First-principles data

r²SCAN on HSE06 geometries predicts that a pair made of N replacing O and La replacing Zr in m-ZrO2 (charge +3, spin 1/2, on the O site with 3 Zr at a mean 2.09 Å, about C1 symmetry, nucleus: Zr with 7 O at 2.04 to 2.44 Å, 3.41 Å from the atom with the most spin) (remark: the isotropic part lacks core polarization; in a test radical the isotropic part was over 25% off the all-electron value) has a b(⁹¹Zr) (axial hf coupling, A∥ = a + 2b) of -1.69 MHz. PBEsol on HSE06 geometries predicts that a pair made of Ti replacing Hf and La replacing Hf in ordered Hf0.5Zr0.5O2 in Pc (polar orthorhombic phase, Hf and Zr in alternate (001) planes, charge 0, spin 1/2, about C1 symmetry, nucleus: Zr with 7 O at 2.03 to 2.29 Å, 2.26 Å from the atom with the most spin) (remark: hardly checked against measurements for such a metal; a lower, rearranged state exists; the isotropic part lacks core polarization) has a b(⁹¹Zr) (axial hf coupling, A∥ = a + 2b) of -0.44 MHz.